Relaxed structures from a DFT study of P on C's site next to Sc on Si's site in SiC (P63mc)

They can include metastable forms and reference structures, such as a clean host or a free molecule. Learned potentials proposed many of the starting structures, and made any amorphous part.

A periodic cell (C199PScSi199, charge +1, net moment 1 μB), relaxed in HSE06:
400
Lattice="15.3638 0 0 -7.6819 13.3055 0 0 0 20.1123" pbc="T T T"
Si 6.146 0.001 0
Si 9.219 0.001 0
Si 1.536 2.662 -0.002
Si 4.61 2.661 0
Si 7.682 2.662 0
Si 10.755 2.661 -0.001
Si -3.07 5.324 0
Si 0.001 5.323 -0.001
Si 3.072 5.323 0.001
Si 6.146 5.323 0
Si 9.218 5.323 -0.001
Si -1.535 7.984 -0.001
Si 1.536 7.984 0
Si 4.608 7.985 -0.001
Si -3.072 10.644 -0.002
Si 0 10.643 0.001
Si 3.073 10.643 -0.001
C 0.001 0 1.882
C 3.071 -0.001 1.88
C 6.146 0.003 1.888
C 9.219 0.002 1.887
C -1.534 2.662 1.881
C 1.536 2.662 1.882
C 4.612 2.661 1.888
C 7.683 2.662 1.887
C 10.755 2.661 1.887
C -3.07 5.324 1.884
C 0.001 5.323 1.885
C 3.072 5.323 1.885
C 6.147 5.322 1.887
C 9.218 5.323 1.887
C -4.607 7.986 1.881
C -1.535 7.984 1.885
C 1.537 7.984 1.885
C 4.608 7.985 1.882
C 7.682 7.987 1.879
C -6.145 10.645 1.882
C -3.072 10.644 1.882
C 0 10.644 1.885
C 3.073 10.643 1.882
C 6.146 10.645 1.882
C 4.612 13.304 1.879
Si 0.002 1.773 2.508
Si 3.07 1.772 2.506
Si 6.15 1.777 2.517
Si 9.216 1.776 2.514
Si 12.297 1.771 2.502
Si -1.534 4.436 2.51
Si 1.537 4.435 2.512
Si 4.607 4.437 2.51
Si 7.682 4.433 2.514
Si 10.759 4.438 2.505
Si -3.071 7.098 2.51
Si 0.001 7.097 2.513
Si 3.073 7.097 2.512
Si 6.146 7.101 2.505
Si 9.219 7.103 2.502
Si -4.609 9.76 2.508
Si -1.536 9.758 2.512
Si 1.537 9.757 2.512
Si 4.61 9.758 2.51
Si 7.682 9.76 2.509
Si -6.146 12.418 2.509
Si -3.076 12.418 2.506
Si 0 12.416 2.51
Si 3.077 12.417 2.505
Si 6.147 12.418 2.509
C 0.002 1.772 4.399
C 3.067 1.77 4.393
C 6.151 1.777 4.421
C 9.217 1.776 4.417
C 12.302 1.768 4.39
C -1.534 4.435 4.403
C 1.537 4.435 4.404
C 4.608 4.437 4.4
C 7.683 4.433 4.417
C 10.758 4.438 4.397
C -3.072 7.098 4.403
C 0 7.097 4.405
C 3.073 7.097 4.404
C 6.146 7.105 4.393
C 9.218 7.109 4.39
C -4.61 9.76 4.399
C -1.537 9.758 4.404
C 1.537 9.758 4.404
C 4.611 9.759 4.4
C 7.682 9.76 4.401
C -6.147 12.418 4.401
C -3.079 12.416 4.393
C 0 12.417 4.4
C 3.08 12.415 4.393
C 6.148 12.417 4.401
Si 0.001 -0.001 5.022
Si -1.53 2.659 5.017
Si 1.535 2.66 5.019
Si 4.596 2.658 5.007
Si 10.774 2.656 4.993
Si -3.068 5.325 5.019
Si 0.002 5.323 5.023
Si 3.071 5.324 5.024
Si 6.141 5.337 5.006
Si 9.223 5.342 4.993
Si -4.608 7.99 5.016
Si -1.535 7.985 5.023
Si 1.537 7.984 5.025
Si 4.609 7.987 5.02
Si 7.681 7.99 5.018
Si -6.146 10.646 5.022
Si -3.075 10.644 5.019
Si 0 10.643 5.024
Si 3.076 10.642 5.02
Si 6.146 10.645 5.022
Si -4.613 13.303 5.02
Si -1.546 13.296 5.007
Si 1.546 13.294 5.006
Si 4.614 13.302 5.018
Si 7.684 2.663 5.051
C 4.578 2.65 6.882
C 10.799 2.65 6.873
C -1.526 2.657 6.903
C 1.53 2.657 6.905
C -3.068 5.325 6.909
C 0.001 5.322 6.91
C 3.071 5.323 6.913
C 6.138 5.355 6.882
C 9.23 5.366 6.873
C -4.607 7.995 6.903
C -1.536 7.984 6.91
C 1.536 7.983 6.911
C 4.608 7.991 6.906
C 7.682 7.989 6.908
C -3.079 10.641 6.905
C 0 10.643 6.913
C 3.079 10.639 6.906
C 6.146 10.645 6.909
C 9.216 10.645 6.909
C -4.615 13.303 6.907
C -1.562 13.285 6.882
C 1.561 13.282 6.882
C 4.613 13.303 6.908
C 7.681 13.303 6.909
C 7.695 2.669 7.018
Si 9.332 3.614 7.435
Si 7.681 0.757 7.506
Si 1.533 0.885 7.538
Si 4.6 0.882 7.533
Si 10.761 0.879 7.527
Si 13.831 0.885 7.537
Si 0.003 3.548 7.535
Si 3.052 3.548 7.541
Si 6.033 3.613 7.506
Si 12.32 3.55 7.528
Si -1.53 6.213 7.539
Si 1.535 6.211 7.54
Si 4.597 6.228 7.541
Si 7.678 6.219 7.527
Si 10.771 6.233 7.528
Si -3.072 8.873 7.535
Si 0.001 8.869 7.54
Si 3.073 8.87 7.538
Si 6.143 8.874 7.538
Si 9.218 8.875 7.537
Si -4.613 11.529 7.538
Si -1.547 11.514 7.541
Si 1.546 11.512 7.541
Si 4.611 11.528 7.538
Si 7.681 11.531 7.539
C 7.668 0.623 9.349
C 5.91 3.668 9.349
C 9.577 3.756 9.312
C 1.528 0.884 9.432
C 4.601 0.883 9.428
C 10.747 0.885 9.427
C 13.826 0.883 9.432
Sc 7.738 2.693 9.382
C 3.018 3.546 9.432
C -0.006 3.551 9.427
C 12.339 3.554 9.425
C -1.531 6.213 9.431
C 1.531 6.212 9.432
C 4.585 6.249 9.432
C 7.676 6.205 9.427
C 10.784 6.248 9.425
C -3.073 8.864 9.427
C -0.001 8.865 9.432
C 3.069 8.869 9.429
C 6.142 8.873 9.432
C 9.214 8.872 9.432
C -4.617 11.526 9.432
C -1.566 11.486 9.432
C 1.559 11.491 9.432
C 4.61 11.528 9.432
C 7.679 11.53 9.432
Si 4.554 2.665 10.044
Si 6.103 5.35 10.049
Si -1.561 13.256 10.044
Si 1.539 13.255 10.049
Si 10.844 2.637 10.077
Si -1.51 2.651 10.059
Si 1.513 2.657 10.056
Si -3.058 5.331 10.055
Si 0.001 5.323 10.054
Si 3.063 5.324 10.051
Si 9.242 5.411 10.077
Si -4.605 8.011 10.059
Si -1.535 7.984 10.054
Si 1.535 7.983 10.053
Si 4.597 8.001 10.056
Si 7.675 7.993 10.055
Si -3.089 10.626 10.056
Si -0.003 10.636 10.051
Si 3.082 10.626 10.056
Si 6.146 10.645 10.055
Si 9.212 10.646 10.055
Si -4.618 13.3 10.052
Si 4.614 13.296 10.055
Si 7.68 13.3 10.055
P 7.696 2.669 11.809
C -1.517 2.661 11.943
C 1.517 2.661 11.942
C 4.551 2.662 11.94
C -3.069 5.325 11.941
C 0 5.324 11.94
C 3.069 5.324 11.941
C 6.114 5.371 11.944
C -4.6 8 11.943
C -1.535 7.983 11.94
C 1.534 7.982 11.94
C 4.598 7.999 11.942
C 7.68 7.99 11.944
C -3.083 10.628 11.942
C -0.001 10.64 11.941
C 3.081 10.627 11.942
C 6.145 10.644 11.942
C 9.216 10.644 11.943
C -4.617 13.301 11.942
C -1.565 13.255 11.94
C 1.563 13.254 11.944
C 4.614 13.301 11.944
C 7.68 13.304 11.943
C 10.818 2.661 11.953
C 9.25 5.378 11.953
Si 5.967 1.671 12.621
Si 9.399 1.665 12.638
Si 0.002 1.77 12.578
Si 3.032 1.772 12.574
Si 12.339 1.767 12.584
Si -1.529 4.436 12.573
Si 1.533 4.436 12.571
Si 4.597 4.44 12.58
Si 10.77 4.444 12.586
Si 7.678 4.646 12.638
Si -3.068 7.102 12.573
Si 0 7.097 12.57
Si 3.069 7.099 12.571
Si 6.124 7.132 12.576
Si 9.236 7.142 12.584
Si -4.612 9.762 12.578
Si -1.538 9.754 12.571
Si 1.536 9.753 12.571
Si 4.61 9.758 12.577
Si 7.68 9.764 12.573
Si -6.151 12.415 12.573
Si -3.095 12.385 12.574
Si -0.002 12.406 12.58
Si 3.093 12.382 12.576
Si 6.15 12.414 12.573
C 0 1.773 14.467
C 3.065 1.773 14.466
C 6.123 1.761 14.484
C 9.247 1.759 14.495
C 12.301 1.772 14.471
C -1.536 4.435 14.464
C 1.536 4.435 14.463
C 4.61 4.435 14.47
C 10.754 4.435 14.472
C 7.683 4.468 14.495
C -3.073 7.097 14.464
C 0 7.096 14.461
C 3.072 7.097 14.463
C 6.142 7.105 14.467
C 9.221 7.107 14.471
C -4.61 9.759 14.467
C -1.537 9.757 14.463
C 1.537 9.757 14.463
C 4.61 9.758 14.467
C 7.681 9.76 14.464
C -6.147 12.418 14.464
C -3.078 12.413 14.466
C 0 12.419 14.47
C 3.078 12.412 14.467
C 6.147 12.417 14.464
Si 0 -0.001 15.088
Si -1.53 2.663 15.092
Si 1.533 2.662 15.09
Si 4.593 2.664 15.101
Si 7.683 2.662 15.066
Si 10.773 2.663 15.108
Si -3.068 5.325 15.09
Si 0.001 5.324 15.086
Si 3.069 5.324 15.088
Si 6.134 5.337 15.106
Si 9.229 5.338 15.108
Si -4.605 7.989 15.092
Si -1.535 7.984 15.086
Si 1.535 7.983 15.085
Si 4.605 7.987 15.09
Si 7.68 7.99 15.091
Si -6.147 10.646 15.088
Si -3.074 10.641 15.09
Si 0 10.641 15.088
Si 3.074 10.639 15.09
Si 6.146 10.645 15.088
Si -4.614 13.303 15.088
Si -1.542 13.291 15.101
Si 1.543 13.288 15.106
Si 4.614 13.301 15.091
C 0 0 16.971
C 3.072 0 16.972
C 12.292 0 16.973
C -1.534 2.663 16.974
C 1.536 2.663 16.973
C 4.606 2.662 16.979
C 7.683 2.662 16.957
C 10.761 2.663 16.983
C -3.071 5.324 16.973
C 0.001 5.323 16.97
C 3.072 5.323 16.973
C 6.142 5.326 16.982
C 9.223 5.327 16.983
C -4.607 7.984 16.974
C -1.536 7.984 16.97
C 1.536 7.983 16.97
C 4.608 7.984 16.974
C 7.682 7.985 16.973
C -6.146 10.645 16.971
C -3.072 10.644 16.973
C 0 10.644 16.973
C 3.072 10.643 16.974
C 6.146 10.645 16.971
C -1.537 13.302 16.979
C 1.538 13.301 16.982
Si 1.536 0.888 17.6
Si 4.607 0.886 17.604
Si 7.682 0.887 17.6
Si 10.758 0.886 17.605
Si 13.829 0.887 17.601
Si 6.146 3.549 17.6
Si 9.219 3.549 17.601
Si 0.001 3.55 17.601
Si 3.07 3.551 17.605
Si 12.296 3.551 17.607
Si -1.534 6.211 17.6
Si 1.536 6.21 17.6
Si 4.605 6.212 17.607
Si 7.682 6.213 17.605
Si 10.76 6.212 17.607
Si -3.07 8.871 17.601
Si 0.001 8.869 17.6
Si 3.071 8.87 17.601
Si 6.144 8.872 17.601
Si 9.219 8.872 17.601
Si -4.609 11.531 17.6
Si -1.536 11.528 17.605
Si 1.536 11.527 17.607
Si 4.609 11.53 17.601
Si 7.682 11.532 17.6
C 1.536 0.888 19.489
C 4.609 0.887 19.493
C 7.682 0.889 19.491
C 10.756 0.887 19.493
C 13.829 0.888 19.49
C 3.073 3.549 19.494
C 6.147 3.548 19.491
C 9.218 3.548 19.491
C 12.293 3.55 19.495
C 0.001 3.55 19.49
C -1.535 6.21 19.491
C 1.537 6.21 19.491
C 4.609 6.21 19.495
C 7.682 6.211 19.493
C 10.757 6.21 19.495
C -3.071 8.871 19.49
C 0.001 8.87 19.491
C 3.072 8.87 19.491
C 6.145 8.871 19.49
C 9.219 8.871 19.49
C -4.609 11.531 19.489
C -1.535 11.532 19.494
C 1.536 11.531 19.495
C 4.609 11.531 19.49
C 7.682 11.532 19.49
Si 0.001 0 20.11
Si 3.072 0 20.109
Si 12.293 -0.001 20.109
Si -1.534 2.662 20.11
Si -4.607 7.985 20.11
Si 7.682 7.986 20.109
Si -6.145 10.645 20.11
Si 6.146 10.645 20.11

A periodic cell (C199PScSi199), relaxed in HSE06:
400
Lattice="15.3638 0 0 -7.6819 13.3055 0 0 0 20.1123" pbc="T T T"
Si 6.145 0.001 0.001
Si 9.218 0.001 0.001
Si -1.535 2.662 -0.002
Si 1.535 2.662 -0.002
Si 4.61 2.661 0.001
Si 7.682 2.661 0.001
Si 10.754 2.661 0.001
Si -3.071 5.323 0.001
Si 0 5.323 0
Si 3.071 5.323 0.001
Si 6.146 5.322 0.001
Si 9.217 5.322 0.001
Si -4.608 7.984 -0.002
Si -1.536 7.983 0
Si 1.536 7.983 0
Si 4.608 7.984 -0.002
Si -3.073 10.643 -0.002
Si 0 10.643 0.001
Si 3.073 10.643 -0.002
C 0 0 1.881
C 3.071 -0.001 1.879
C 6.145 0.002 1.887
C 9.218 0.002 1.887
C 12.293 -0.001 1.879
C -1.535 2.662 1.882
C 1.535 2.662 1.882
C 4.611 2.66 1.887
C 7.682 2.661 1.887
C 10.753 2.66 1.887
C -3.071 5.323 1.884
C 0 5.323 1.885
C 3.071 5.323 1.884
C 6.147 5.322 1.887
C 9.217 5.322 1.887
C -4.608 7.984 1.882
C -1.536 7.983 1.885
C 1.536 7.983 1.885
C 4.608 7.984 1.882
C 7.682 7.986 1.879
C -6.146 10.645 1.881
C -3.073 10.643 1.882
C 0 10.643 1.884
C 3.073 10.643 1.882
C 6.146 10.645 1.881
Si 0 1.773 2.51
Si 3.069 1.772 2.506
Si 6.149 1.776 2.52
Si 9.215 1.776 2.52
Si 12.295 1.772 2.506
Si -1.536 4.435 2.513
Si 1.536 4.435 2.513
Si 4.607 4.437 2.511
Si 7.682 4.431 2.52
Si 10.757 4.437 2.511
Si -3.073 7.097 2.513
Si 0 7.096 2.514
Si 3.072 7.097 2.513
Si 6.146 7.101 2.506
Si 9.218 7.101 2.506
Si -4.61 9.758 2.51
Si -1.537 9.757 2.513
Si 1.537 9.757 2.513
Si 4.61 9.758 2.51
Si 7.682 9.759 2.51
Si -6.147 12.418 2.51
Si -3.077 12.417 2.506
Si 0 12.416 2.511
Si 3.077 12.417 2.506
Si 6.147 12.418 2.51
C 0 1.772 4.399
C 3.065 1.769 4.392
C 6.149 1.776 4.419
C 9.214 1.776 4.419
C 12.299 1.769 4.392
C -1.536 4.435 4.404
C 1.536 4.435 4.404
C 4.607 4.437 4.399
C 7.682 4.431 4.419
C 10.757 4.437 4.399
C -3.073 7.097 4.404
C 0 7.096 4.405
C 3.073 7.097 4.404
C 6.146 7.105 4.392
C 9.218 7.105 4.392
C -4.611 9.759 4.399
C -1.537 9.757 4.404
C 1.537 9.757 4.404
C 4.611 9.759 4.399
C 7.682 9.76 4.401
C -6.148 12.417 4.401
C -3.081 12.415 4.392
C 0 12.416 4.399
C 3.081 12.415 4.392
C 6.148 12.417 4.401
Si 0 -0.001 5.024
Si -1.533 2.659 5.022
Si 1.533 2.659 5.022
Si 4.595 2.657 5.008
Si 10.769 2.657 5.008
Si -3.072 5.323 5.027
Si 0 5.322 5.027
Si 3.072 5.323 5.027
Si 6.142 5.337 5.008
Si 9.222 5.337 5.008
Si -4.61 7.987 5.022
Si -1.537 7.984 5.027
Si 1.537 7.984 5.027
Si 4.609 7.987 5.022
Si 7.682 7.988 5.021
Si -6.146 10.645 5.024
Si -3.076 10.643 5.022
Si 0 10.643 5.027
Si 3.076 10.643 5.022
Si 6.146 10.645 5.024
Si -4.613 13.303 5.021
Si -1.547 13.295 5.008
Si 1.547 13.295 5.008
Si 4.613 13.303 5.021
Si 7.682 2.661 5.07
C -1.528 2.658 6.905
C 1.528 2.658 6.905
C 4.573 2.651 6.879
C 10.791 2.651 6.879
C -3.071 5.323 6.914
C 0 5.322 6.912
C 3.071 5.323 6.914
C 6.136 5.359 6.879
C 9.227 5.359 6.879
C -4.608 7.992 6.905
C -1.537 7.984 6.912
C 1.537 7.984 6.912
C 4.608 7.992 6.905
C 7.682 7.989 6.908
C -6.147 10.646 6.909
C -3.08 10.639 6.905
C 0 10.643 6.914
C 3.08 10.639 6.905
C 6.147 10.646 6.909
C -7.682 13.304 6.909
C -4.614 13.303 6.908
C -1.564 13.28 6.879
C 1.563 13.28 6.879
C 4.614 13.303 6.908
C 7.682 2.661 7.016
Si 7.682 0.754 7.506
Si 1.533 0.886 7.539
Si 4.604 0.884 7.532
Si 10.76 0.884 7.532
Si 13.83 0.886 7.539
Si 0 3.547 7.539
Si 3.052 3.547 7.543
Si 12.312 3.547 7.543
Si 6.03 3.615 7.506
Si 9.334 3.615 7.506
Si -1.534 6.211 7.542
Si 1.534 6.211 7.542
Si 4.6 6.228 7.543
Si 7.682 6.216 7.532
Si 10.764 6.228 7.543
Si -3.074 8.871 7.539
Si 0 8.868 7.542
Si 3.074 8.871 7.539
Si 6.145 8.874 7.539
Si 9.219 8.874 7.539
Si -4.612 11.53 7.539
Si -1.548 11.514 7.543
Si 1.548 11.514 7.543
Si 4.612 11.53 7.539
Si 7.682 11.532 7.54
C 7.682 0.584 9.339
C 5.883 3.7 9.339
C 9.481 3.7 9.339
C 1.532 0.885 9.433
C 4.61 0.888 9.427
C 10.753 0.888 9.427
C 13.832 0.885 9.433
Sc 7.682 2.661 9.382
C 3.014 3.546 9.433
C 12.35 3.546 9.433
C 0 3.55 9.429
C -1.531 6.212 9.433
C 1.531 6.212 9.433
C 7.682 6.208 9.427
C 4.582 6.261 9.433
C 10.782 6.261 9.433
C -3.071 8.87 9.429
C 0 8.864 9.433
C 3.071 8.87 9.429
C 6.146 8.875 9.433
C 9.218 8.875 9.433
C -4.614 11.529 9.433
C -1.568 11.482 9.433
C 1.568 11.482 9.433
C 4.613 11.529 9.433
C 7.682 11.532 9.433
Si 4.556 2.678 10.041
Si 10.808 2.678 10.041
Si -3.066 5.326 10.048
Si 3.066 5.326 10.048
Si 6.105 5.36 10.041
Si 9.259 5.36 10.041
Si 0 10.637 10.048
Si -1.549 13.252 10.041
Si 1.549 13.252 10.041
Si 3.071 -0.001 10.051
Si 12.293 -0.001 10.051
Si -1.513 2.66 10.055
Si 1.512 2.66 10.055
Si 0 5.323 10.052
Si -4.599 8.005 10.055
Si -1.536 7.983 10.052
Si 1.536 7.983 10.052
Si 4.599 8.005 10.055
Si 7.682 7.986 10.051
Si -3.086 10.625 10.055
Si 3.086 10.625 10.055
Si 6.149 10.646 10.054
Si 9.215 10.646 10.054
Si 7.682 13.302 10.054
P 7.682 2.661 11.812
C 0 -0.001 11.943
C -1.516 2.661 11.943
C 1.516 2.661 11.943
C 4.549 2.663 11.942
C 10.815 2.663 11.942
C -3.069 5.325 11.94
C 0 5.324 11.94
C 3.069 5.325 11.94
C 6.114 5.374 11.942
C 9.25 5.374 11.942
C -4.599 8.001 11.943
C -1.535 7.983 11.94
C 1.535 7.983 11.94
C 4.599 8.001 11.943
C 7.682 7.991 11.942
C -6.146 10.645 11.943
C -3.083 10.627 11.943
C 0 10.64 11.94
C 3.083 10.627 11.943
C 6.146 10.645 11.943
C -4.616 13.302 11.942
C -1.565 13.253 11.942
C 1.565 13.253 11.942
C 4.616 13.302 11.942
Si 5.966 1.671 12.625
Si 9.398 1.671 12.625
Si 0 1.772 12.576
Si 3.033 1.773 12.572
Si 12.331 1.774 12.572
Si -1.532 4.436 12.569
Si 1.532 4.436 12.569
Si 4.6 4.441 12.576
Si 10.764 4.441 12.576
Si 7.682 4.642 12.625
Si -3.07 7.099 12.569
Si 0 7.096 12.567
Si 3.07 7.099 12.569
Si 6.126 7.131 12.572
Si 9.238 7.132 12.572
Si -4.611 9.759 12.576
Si -1.538 9.754 12.569
Si 1.538 9.754 12.569
Si 4.611 9.759 12.576
Si 7.682 9.763 12.57
Si -6.15 12.416 12.57
Si -3.094 12.384 12.572
Si 0 12.408 12.576
Si 3.093 12.384 12.572
Si 6.15 12.416 12.57
C 0 1.773 14.467
C 3.064 1.773 14.466
C 6.118 1.758 14.491
C 9.246 1.758 14.491
C 12.3 1.773 14.466
C -1.536 4.435 14.463
C 1.536 4.435 14.463
C 4.61 4.435 14.47
C 10.754 4.435 14.47
C 7.682 4.467 14.491
C -3.073 7.097 14.463
C 0 7.096 14.461
C 3.073 7.097 14.463
C 6.142 7.105 14.466
C 9.221 7.105 14.466
C -4.611 9.758 14.467
C -1.537 9.757 14.463
C 1.537 9.757 14.463
C 4.611 9.758 14.467
C 7.682 9.76 14.463
C -6.147 12.418 14.463
C -3.079 12.412 14.466
C 0 12.419 14.47
C 3.079 12.412 14.466
C 6.147 12.418 14.463
Si 0 -0.001 15.086
Si -1.532 2.662 15.088
Si 1.532 2.662 15.088
Si 4.592 2.663 15.101
Si 7.682 2.661 15.06
Si 10.772 2.663 15.101
Si -3.07 5.324 15.086
Si 0 5.323 15.083
Si 3.07 5.324 15.086
Si 6.135 5.336 15.101
Si 9.228 5.336 15.101
Si -4.606 7.987 15.088
Si -1.536 7.983 15.083
Si 1.536 7.983 15.083
Si 4.606 7.987 15.088
Si 7.682 7.989 15.086
Si -6.146 10.645 15.086
Si -3.074 10.64 15.088
Si 0 10.641 15.086
Si 3.074 10.64 15.088
Si 6.146 10.645 15.086
Si -4.614 13.303 15.086
Si -1.543 13.29 15.101
Si 1.543 13.29 15.101
Si 4.614 13.303 15.087
C 0 0 16.971
C 3.072 0 16.972
C 12.292 0 16.972
C -1.536 2.663 16.973
C 1.535 2.663 16.973
C 4.604 2.663 16.98
C 7.682 2.661 16.955
C 10.76 2.663 16.98
C -3.071 5.323 16.972
C 0 5.323 16.97
C 3.071 5.323 16.972
C 6.142 5.326 16.98
C 9.222 5.326 16.98
C -4.608 7.984 16.973
C -1.536 7.983 16.97
C 1.536 7.983 16.97
C 4.608 7.984 16.973
C 7.682 7.984 16.972
C -6.146 10.645 16.971
C -3.072 10.643 16.973
C 0 10.643 16.972
C 3.072 10.643 16.973
C 6.146 10.645 16.971
C -1.538 13.301 16.98
C 1.538 13.301 16.98
Si 1.535 0.888 17.599
Si 4.607 0.886 17.603
Si 7.682 0.887 17.598
Si 10.757 0.886 17.603
Si 13.828 0.888 17.599
Si 6.146 3.548 17.598
Si 9.218 3.548 17.598
Si 0 3.55 17.6
Si 3.069 3.551 17.605
Si 12.294 3.551 17.605
Si -1.535 6.21 17.599
Si 1.535 6.21 17.599
Si 4.605 6.211 17.605
Si 7.682 6.212 17.603
Si 10.758 6.211 17.605
Si -3.071 8.87 17.6
Si 0 8.869 17.599
Si 3.071 8.87 17.6
Si 6.145 8.871 17.599
Si 9.219 8.871 17.599
Si -4.609 11.531 17.599
Si -1.536 11.528 17.605
Si 1.536 11.528 17.605
Si 4.609 11.531 17.599
Si 7.682 11.532 17.599
C 1.536 0.888 19.489
C 4.609 0.887 19.492
C 7.682 0.889 19.49
C 10.755 0.887 19.492
C 13.828 0.888 19.489
C 0 3.55 19.49
C 3.072 3.549 19.494
C 6.147 3.547 19.49
C 9.217 3.547 19.49
C 12.291 3.549 19.494
C -1.536 6.21 19.49
C 1.536 6.21 19.49
C 4.608 6.209 19.494
C 7.682 6.21 19.492
C 10.756 6.209 19.494
C -3.072 8.87 19.49
C 0 8.87 19.49
C 3.071 8.87 19.49
C 6.145 8.871 19.489
C 9.219 8.871 19.489
C -4.609 11.531 19.489
C -1.536 11.531 19.494
C 1.536 11.531 19.494
C 4.609 11.531 19.489
C 7.682 11.532 19.489
Si 0 0 20.11
Si 3.071 -0.001 20.109
Si 12.293 -0.001 20.109
Si 7.682 7.985 20.109
Si -6.146 10.645 20.11
Si 6.146 10.645 20.11
